Ga2TaNb2S6 (R32); r2SCAN+rVV10; imaginary part of the interband dielectric function at 0.5 eV 4.8; imaginary part of the interband dielectric function at 0.75 eV 5.5; imaginary part of the interband dielectric function at 1 eV 1.9; imaginary part of the interband dielectric function at 1.25 eV 0.40; imaginary part of the interband dielectric function at 1.5 eV 0.17; imaginary part of the interband dielectric function at 2 eV 6.1
InYTeO6 (P312); r2SCAN meta-GGA; elastic stiffness constant C11 278 GPa; elastic stiffness constant C12 137 GPa; elastic stiffness constant C13 98.9 GPa; elastic stiffness constant C33 172 GPa; elastic stiffness constant C44 78.3 GPa; elastic stiffness constant C15 -14.0 GPa
RuAgTl2Cl6 (C2/m); r2SCAN+rVV10; energy above the convex hull 18 meV atom⁻¹; E_coh 3.22 eV/atom; density 5.57 g cm⁻³; formation energy with SOC -0.934 eV/atom
PtSc6Ge2Se3 (C2/m); r2SCAN meta-GGA; volume per atom 20.8 Å^3/atom
GaIn5Br6 (C2/m); r2SCAN+rVV10; average Bader volume per In atom 29.3 Å^3; average Bader volume per Ga atom 23.4 Å^3; average Bader volume per Br atom 35.8 Å^3
YMnInTe3 (P21/m); r2SCAN+rVV10; 4d orbital population per Y atom (occupied states) 1.9; 3d orbital population per Mn atom (occupied states) 5.4; manganese 3d band centre (filled states only, valence band top at zero) -3.67 eV; 5s orbital population per In atom (occupied states) 1.9; indium 5s band centre (filled states only, valence band top at zero) -3.52 eV; 5p orbital population per In atom (occupied states) 1.1
MnRb2GeI6 (P1); r2SCAN+U+rVV10; average Bader volume per Rb atom 31.6 Å^3; average Bader volume per Mn atom 16.1 Å^3; average Bader volume per Ge atom 21.0 Å^3; average Bader volume per I atom 53.2 Å^3
B6N6H10 (C2/c); r2SCAN+rVV10; density of states effective mass for electrons 3.6 m₀; electron effective density of states (Nc) at 300 K 1.7e+20 cm^-3; energy difference between the first and second conduction bands 0.11 eV; hole effective mass mp* 4.9 m₀; hole density-of-states effective mass 6.3 m₀; effective density of states in the valence band at 300 K 4e+20 cm^-3